First-principles data

* Al2TeSe [P63mc]: r²SCAN+rVV10 net magnetic moment μ 0.0 μB per atom